{"compound": "ScZn2SbS5O", "space_group": "P1", "method": "AM05", "remark": "doubtful: it includes the strain energy of another functional's geometry", "mixing energy relative to ScZn2SbO6 and ScZn2SbS6 in the R3 structure [meV atom⁻¹]": 12.15}
{"compound": "ordered Zr0.5Ti0.5CoSi", "space_group": "Imma", "method": "DFT-LDA", "V/N [Å³/atom]": 13.6}
{"compound": "SnMoTe4", "space_group": "Cm", "method": "r2SCAN+rVV10", "formation energy from the elements [eV per atom]": -0.05}
{"compound": "Hf8Rh2AgAu", "space_group": "I4/mmm", "system": "-2% biaxial strain in the (110) plane", "method": "PET-MAD-S 1.6 (machine-learned potential)", "remark": "without LO-TO splitting", "ω_max(Γ) [cm^-1]": 171}
{"compound": "ZrSe2Cl2", "space_group": "C2/m", "method": "HSE12", "computed band-gap energy [eV]": 2.00}
{"compound": "scheelite-type CaZnF4", "method": "AK13", "computed smallest valence-to-conduction band gap at the same k-point [eV]": 7.544}
{"compound": "LaGa2", "space_group": "P6/mmm", "method": "r²SCAN", "density of states within about 0.2 eV of the Fermi energy [states/eV per atom]": 0.457, "Fermi-surface average of v_F [10⁵ m/s]": 5.207, "orientationally averaged unscreened plasma frequency [eV]": 3.845, "intraband plasma frequency ω_p (E ∥ ab) [eV]": 4.077, "Drude plasma frequency for light polarized along c [eV]": 3.333, "orientation-averaged ρλ product [10⁻¹⁶ Ω m²]": 18.70}
{"compound": "ordered Ga0.4Al0.6As", "space_group": "Cm", "method": "r²SCAN", "V/N [Å³/atom]": 22.8}
{"compound": "KBiO2", "space_group": "C2/c", "system": "+1% biaxial strain in the (010) plane", "method": "r²SCAN", "remark": "without LO-TO splitting", "ω_max(Γ) [cm^-1]": 535}
{"compound": "TaNb2MoP4", "space_group": "Pmm2", "method": "r²SCAN", "formation energy from the elements [eV per atom]": -0.98}
{"compound": "wurtzite HgS", "space_group": "P63mc", "method": "revPBE0", "remark": "doubtful: it includes the strain energy of another functional's geometry", "ΔE relative to the ZB phase [meV atom⁻¹]": 1.27}
{"compound": "LaPdAl", "space_group": "P-6m2", "system": "lattice fixed to that of LaPdGa", "method": "HSE", "density of states within about 0.2 eV of the Fermi energy [states/eV per atom]": 0.688, "Fermi-surface average of v_F [10⁵ m/s]": 5.108}
{"compound": "Ga5P3As2", "space_group": "Cm", "system": "at 2 GPa", "method": "GGA-PBEsol", "unit cell dimension a [angstrom]": 12.85, "unit-cell parameter b [angstrom]": 3.876, "lattice constant c [angstrom]": 9.491, "calculated density [g cm⁻³]": 4.773, "mean nearest-neighbour distance [angstrom]": 2.353, "shortest bond length from P to its first coordination sphere [angstrom]": 2.333}
{"compound": "trimolybdenum phosphide", "space_group": "Pm-3n", "method": "DFT-LDA", "remark": "doubtful", "density of states within about 0.2 eV of the Fermi energy [states/eV per atom]": 0.526}
{"compound": "ordered Sr0.5Ca0.5RuP", "space_group": "Imma", "method": "r2SCAN+SOC", "remark": "doubtful: it includes the strain energy of another functional's geometry", "mixing energy relative to SrRuP and CaRuP in the P4/nmm structure [meV atom⁻¹]": -0.101}
{"compound": "VRuNi", "space_group": "P-6m2", "method": "PET-OMat-S (machine-learned potential)", "formation energy from the elements [eV per atom]": -0.08}
{"compound": "HgSnSTe", "space_group": "C2/m", "method": "GGA-PBEsol", "formation energy from the elements [eV per atom]": -0.20}
{"compound": "Na2LiSe3", "space_group": "Cm", "method": "AK13", "remark": "doubtful", "average electron effective mass [m0]": 1.41}
{"compound": "Ag2Sn3", "space_group": "P-3m1", "method": "HSEsol", "softest optical mode frequency at q = 0 (negative if unstable) [cm^-1]": 50.21}
{"compound": "Ti2W5", "space_group": "R-3m", "method": "r²SCAN", "unit cell dimension a [angstrom]": 4.480, "lattice constant c [angstrom]": 19.13, "calculated density [g cm⁻³]": 15.20, "mean nearest-neighbour distance [angstrom]": 2.688}
{"compound": "Cd2HgTe3", "space_group": "Cmc21", "method": "GGA-PBEsol", "V/N [Å³/atom]": 34.3}
{"compound": "Mo2WSi6", "space_group": "C222", "method": "HSE", "formation energy from the elements [eV per atom]": -0.45}
{"compound": "HfMoSn", "space_group": "I4/mmm", "method": "GGA-PBEsol", "density of states within about 0.2 eV of the Fermi energy [states/eV per atom]": 0.724}
{"compound": "YScGe2O7", "space_group": "C2", "method": "mBEEF", "average electron effective mass [m0]": 0.52}